Computed values

| compound | symmetry | method | result |
|---|---|---|---|
| BrLa6N3S4 | Pnma | r2SCAN + spin-orbit coupling | spin splitting ΔE_VB 0.00 meV; VB spin-splitting coefficient α 0.00 eV Å; SOC-induced conduction-band spin splitting 0.00 meV; conduction-band spin-splitting coefficient α 0.00 eV Å |
| Ag2H12N4O4S | P-42_1c | r2SCAN + spin-orbit coupling | spin splitting ΔE_VB 0.00 meV; SOC-induced conduction-band spin splitting 0.00 meV |
| BaCa3Ge2 | Pmc2_1 | r2SCAN + spin-orbit coupling | spin splitting ΔE_VB 4 meV; VB spin-splitting coefficient α 0.30 eV Å; SOC-induced conduction-band spin splitting 0.00 meV; conduction-band spin-splitting coefficient α 0.08 eV Å |
| Ce2MgN2Se2 | C2/m | r2SCAN + spin-orbit coupling | spin splitting ΔE_VB 0.00 meV; VB spin-splitting coefficient α 0.00 eV Å; SOC-induced conduction-band spin splitting 0.00 meV; conduction-band spin-splitting coefficient α 0.00 eV Å |
| Ag2AsPSe4 | P1 | r2SCAN + spin-orbit coupling | spin splitting ΔE_VB 27 meV; SOC-induced conduction-band spin splitting 69 meV |
| C7H6ClNO | P21/c | r2SCAN + spin-orbit coupling | spin splitting ΔE_VB 0.00 meV; VB spin-splitting coefficient α 0.00 eV Å; SOC-induced conduction-band spin splitting 0.00 meV; conduction-band spin-splitting coefficient α 0.00 eV Å |
| Al3LiN4Sr | P-1 | r2SCAN + spin-orbit coupling | spin splitting ΔE_VB 0.00 meV; VB spin-splitting coefficient α 0.00 eV Å; SOC-induced conduction-band spin splitting 0.00 meV; conduction-band spin-splitting coefficient α 0.00 eV Å |
| CdCl6In2Sr | P4mm | r2SCAN + spin-orbit coupling | spin splitting ΔE_VB 0.00 meV; SOC-induced conduction-band spin splitting 0.00 meV; conduction-band spin-splitting coefficient α 0.08 eV Å |